Formula; Symmetry; System; Functional; Remark; Result
La-decorated O vacancy (2 adjacent Hf replaced with 2 La) in the vicinity of the a-HfO2-on-a-SiO2 interface; -; distance from interface 1 into the amorphous HfO2: 1.2 Å; HSE06; "one site in one model; this method missed its lab check"; isotropic part of the 139La hyperfine tensor at the atom with the largest spin, charge state -1 311.9 MHz
Pd2Si; P-62m; Ca migration by the vacancy mechanism, on Pd's site, paired with a vacancy of Pd; optB86b-vdW on r2SCAN geometries; "not checked against measurements; activation energies built on it missed their lab check"; "in-plane migration barrier, (001) plane 1.09 eV; Em (3D), upper bound 2.02 eV; energy of the highest solute–vacancy exchange transition state above the lowest-energy solute–vacancy pair 0.50 eV"
H diffusion along the Σ13 (31-40)[0001] symmetric tilt grain boundary in hcp Ru; -; -; RPBE; the same calculation in r2SCAN missed its lab check; "energy of substitutional H above the most favourable H configuration there 1.03 eV; relative energy of interstitial H, referenced to the most stable H state there 0.00 eV"
cubic Y2O3; Ia-3; Ge on Y's site next to interstitial O, in its lowest form at each charge; DD-r2SCAN; not checked against measurements; "relaxation volume (charge state +1, electron reservoir at the VBM) -6.2 Å^3; V_rel (q = +1, EF = CBM) -1.5 Å^3; lower bound over defect orientations of the formation energy change per unit tensile biaxial strain in the (001) plane, charge +1, Fermi level at VBM 37 meV/%; largest (most positive) strain derivative of the formation energy among defect orientations, (001) biaxial tension, charge state +1, Fermi level at the valence band maximum 72 meV/%; strain sensitivity of the defect formation energy under [110] uniaxial tensile stress, signed minimum over orientations (q = +1, Fermi level at VBM) -14 meV/%; max ∂E_form/∂ε for [110] uniaxial stress, tension positive, maximum taken over orientations, charge state q = +1, εF = VBM 58 meV/%"